DFT results

Hf2Zr3CN4 (R-3m), +1% biaxial strain in the (0001) plane / GGA-PBEsol / density of states within about 0.2 eV of the Fermi level 0.316 states/eV per atom / energy relative to the unstrained cell 3.314 meV/atom / mean in-plane stress, positive in tension 4.780 GPa